DFT results

formula & case & functional & remark & result \\
\hline
a-InGaZnO4 (cooling rate 3 K/ps) & metal atom (of those within 4 Å) whose 1s level changes most at an O vacancy (charge +2) & DFT-r2SCAN & such values missed their lab check, which had only other elements; a learned potential made the glass; some sites include a lasting rearrangement of the glass & mean magnitude of the ¹¹⁵In quadrupolar coupling constant C_Q over 11 sites where that atom is In 261 MHz; min abs(C_Q) for ¹¹⁵In over 11 sites where that atom is In 94 MHz; unsigned quadrupolar coupling C_Q of the ¹¹⁵In nucleus, greatest value among 11 sites where the species is In 473 MHz; ¹¹⁵In C_Q magnitude std. dev. (1σ, 11 In sites) 111 MHz; ¹¹⁵In C_Q magnitude (mean of the 3 sites with 4 O neighbors) 253 MHz; ¹¹⁵In C_Q magnitude (mean of the 6 sites with 5 O neighbors) 260 MHz \\
amorphous InGaO_x (In/Ga = 3/1) & metal atom (of those within 4 Å) whose 1s level changes most at an O vacancy (charge +2) & DFT-r2SCAN & such values missed their lab check, which had only other elements; a learned potential made the glass; some sites include a lasting rearrangement of the glass & mean magnitude of the ¹¹⁵In quadrupolar coupling constant C_Q over 12 sites where that atom is In 232 MHz; min abs(C_Q) for ¹¹⁵In over 12 sites where that atom is In 92 MHz; unsigned quadrupolar coupling C_Q of the ¹¹⁵In nucleus, greatest value among 12 sites where the species is In 412 MHz; ¹¹⁵In C_Q magnitude std. dev. (1σ, 12 In sites) 99 MHz; ¹¹⁵In C_Q magnitude (mean of the 7 sites with 5 O neighbors) 251 MHz; ¹¹⁵In C_Q magnitude (mean of the 3 sites with 6 O neighbors) 128 MHz \\